1. a single Mo adatom on Ru(0001) with Pd in a quarter of its top layer: transition-state theory on r2SCAN+rVV10 (remark: not checked against measurements; the added element's arrangement is assumed) hop frequency per pathway in the easiest direction at 25 °C 5.5e-15 s⁻¹, hop frequency per pathway in the easiest direction at 100 °C 1.4e-09 s⁻¹, hop frequency per pathway in the easiest direction at 250 °C 0.0019 s⁻¹, hop frequency per pathway in the easiest direction at 400 °C 5.0 s⁻¹
2. single Cu self-adatom on Cu(100) under 1.5% biaxial tension: transition-state theory on PBEsol with r2SCAN+rVV10's prefactor (remark: not checked against measurements) hop frequency per pathway in the easiest direction at 25 °C 21 s⁻¹, hop frequency per pathway in the easiest direction at 100 °C 3900 s⁻¹, hop frequency per pathway in the easiest direction at 250 °C 1.5e+06 s⁻¹, hop frequency per pathway in the easiest direction at 400 °C 3.9e+07 s⁻¹
3. single Cu adatom on W(110) with Ge in a quarter of its top layer: transition-state theory on PBEsol with r2SCAN+rVV10's prefactor (remark: not checked against measurements; the added element's arrangement is assumed) hop frequency per pathway in the easiest direction at 25 °C 96 s⁻¹, hop frequency per pathway in the easiest direction at 100 °C 11000 s⁻¹, hop frequency per pathway in the easiest direction at 250 °C 2.5e+06 s⁻¹, hop frequency per pathway in the easiest direction at 400 °C 5.1e+07 s⁻¹